PBEsol run on orthorhombic Ni1 Si2 Ti1 (Pmn21) finished: ΔEf = -0.63 eV per atom